{"formula": "C₂₀H₁₂As₄S₄", "sg": "C2/c", "xc": "vdW-DF2", "remark": "doubtful", "hole effective mass (harmonic mean over directions) [m_e]": 3.799}
{"formula": "Nb2MoO8", "sg": "Cmm2", "xc": "SCAN", "hole effective mass (harmonic mean over directions) [m_e]": 2.393}
{"formula": "Mg2NiO3", "sg": "Immm", "xc": "r2SCAN meta-GGA", "remark": "doubtful", "hole effective mass (harmonic mean over directions) [m_e]": 1.660}
{"formula": "TiSn₂SSe₅", "sg": "P3m1", "xc": "r2SCAN+rVV10", "hole effective mass (harmonic mean over directions) [m_e]": 0.927}
{"formula": "ordered Ti₀.₅Zr₀.₅O₂", "sg": "C2/m", "case": "+3% strain applied along the [001] axis", "xc": "r2SCAN meta-GGA", "hole effective mass (harmonic mean over directions) [m_e]": 2.335, "median ħω of optical transitions [eV]": 7.320, "strain energy E_s [meV/atom]": 6.151, "axial stress under uniaxial loading (tensile positive) [GPa]": 5.065}
{"formula": "C8H7BrS2", "sg": "P-1", "xc": "r2SCAN+D3(BJ)-ATM", "hole effective mass (harmonic mean over directions) [m_e]": 2.131}
{"formula": "CO₂", "sg": "P4₂/mnm", "case": "under 6 GPa", "xc": "rVV10", "remark": "doubtful: two programs disagree under rVV10", "hole effective mass (harmonic mean over directions) [m_e]": 1.959}
{"formula": "higher manganese silicide Mn₄Si₇", "xc": "DFT (PBEsol)", "hole effective mass (harmonic mean over directions) [m_e]": 1.908}
{"formula": "Ba3Y4O9", "sg": "R3", "case": "+2% biaxial strain in the (10-10) plane", "xc": "r2SCAN meta-GGA", "remark": "doubtful", "hole effective mass (harmonic mean over directions) [m_e]": 1.562}
{"formula": "In2Si2O7", "sg": "C2/m", "case": "at 3 GPa", "xc": "mBJ", "remark": "doubtful", "hole effective mass (harmonic mean over directions) [m_e]": 2.901}
{"formula": "PbLa₂ZrO₆", "sg": "R32", "xc": "r2SCAN meta-GGA", "hole effective mass (harmonic mean over directions) [m_e]": 2.230}
{"formula": "KZnN3O6", "sg": "R3", "xc": "BEEF-vdW", "remark": "doubtful", "hole effective mass (harmonic mean over directions) [m_e]": 1.838}
{"formula": "PbMgS2", "sg": "P3m1", "case": "at 4 GPa", "xc": "GLLB-SC", "hole effective mass (harmonic mean over directions) [m_e]": 0.641}
{"formula": "C₁₃H₁₀N₄Te₅", "sg": "C2", "case": "+0.75% equibiaxial strain in (010)", "xc": "rVV10", "hole effective mass (harmonic mean over directions) [m_e]": 1.101, "strain energy E_s [meV/atom]": 0.174, "average in-plane normal stress (+ tensile, − compressive) [GPa]": 0.238}
{"formula": "FeC₄N₆", "sg": "P4₂/mnm", "xc": "DFT-LDA", "hole effective mass (harmonic mean over directions) [m_e]": 1.221}
{"formula": "Sr₂NiPtO₆", "sg": "P3̄m1", "xc": "mBEEF", "remark": "doubtful", "hole effective mass (harmonic mean over directions) [m_e]": 3.223}
{"formula": "C2H6S6", "sg": "P21/c", "xc": "r2SCAN+D3(BJ)-ATM", "hole effective mass (harmonic mean over directions) [m_e]": 3.228}
{"formula": "K₃AlF₆", "sg": "R3̄", "xc": "r2SCAN meta-GGA", "remark": "doubtful", "hole effective mass (harmonic mean over directions) [m_e]": 7.928}
{"formula": "Ca₃GeO₅", "sg": "I4/mcm", "xc": "DFT (PBEsol)", "hole effective mass (harmonic mean over directions) [m_e]": 1.438, "Hill-averaged shear modulus G_H [GPa]": 55.82, "aggregate Young's modulus Y (VRH) [GPa]": 139.9, "single-crystal elastic constant C11 [GPa]": 160.1, "single-crystal elastic constant C12 [GPa]": 40.24}
{"formula": "C7H6IN3O4S2", "sg": "P1", "xc": "DFT-LDA", "remark": "doubtful", "hole effective mass (harmonic mean over directions) [m_e]": 4.890}
{"formula": "Ba₂TlNbO₆", "sg": "R3̄", "case": "+0.8% strain applied along the [0001] axis", "xc": "HSE06 hybrid DFT", "remark": "doubtful", "hole effective mass (harmonic mean over directions) [m_e]": 0.674}
{"formula": "CsLuCl₂Br₂", "sg": "R3m", "case": "under 1.5 GPa", "xc": "r2SCAN+rVV10", "hole effective mass (harmonic mean over directions) [m_e]": 1.651}
{"formula": "RbNiO₆I", "sg": "P312", "xc": "r2SCAN meta-GGA", "remark": "doubtful", "hole effective mass (harmonic mean over directions) [m_e]": 4.220}
{"formula": "SnCd5SeTe5", "sg": "Pm", "xc": "r2SCAN meta-GGA", "hole effective mass (harmonic mean over directions) [m_e]": 0.800}
{"formula": "In₃Al₃P₂As₄", "sg": "P3m1", "case": "+1.5% equibiaxial strain in (0001)", "xc": "DFT (PBEsol)", "hole effective mass (harmonic mean over directions) [m_e]": 0.131, "strain energy E_s [meV/atom]": 4.615, "average in-plane normal stress (+ tensile, − compressive) [GPa]": 1.984}
{"formula": "RbHg₂AlTe₄", "sg": "I222", "xc": "DFT (PBEsol)", "hole effective mass (harmonic mean over directions) [m_e]": 0.748, "Hill-averaged shear modulus G_H [GPa]": 8.37, "aggregate Young's modulus Y (VRH) [GPa]": 21.42, "ν_VRH": 0.279, "polycrystalline P-wave velocity [km/s]": 2.140}
{"formula": "RbAu2PSe4", "sg": "I222", "case": "+2.25% biaxial strain in the (001) plane, other dimensions held", "xc": "DFT (PBEsol)", "hole effective mass (harmonic mean over directions) [m_e]": 0.546, "strain energy E_s [meV/atom]": 4.743, "average in-plane normal stress (+ tensile, − compressive) [GPa]": 1.143}
{"formula": "α-cristobalite GeO2", "sg": "P41212", "case": "+0.8% biaxial strain in the (100) plane", "xc": "DFT (PBEsol)", "hole effective mass (harmonic mean over directions) [m_e]": 2.773, "strain energy E_s [meV/atom]": 0.040, "average in-plane normal stress (+ tensile, − compressive) [GPa]": 0.398}
{"formula": "PbBeZn2Se4", "sg": "P3m1", "xc": "GLLB-SC", "hole effective mass (harmonic mean over directions) [m_e]": 0.481}
{"formula": "ZnAl₂Se₄", "sg": "R3̄m", "xc": "rev-vdW-DF2", "hole effective mass (harmonic mean over directions) [m_e]": 0.667}
{"formula": "Fe4Sb4Se3S", "sg": "P1", "case": "at 10 GPa", "xc": "DFT (PBEsol)", "remark": "doubtful", "hole effective mass (harmonic mean over directions) [m_e]": 0.744}
{"formula": "CaInBr3", "sg": "Pnma", "xc": "r2SCAN meta-GGA", "hole effective mass (harmonic mean over directions) [m_e]": 1.151}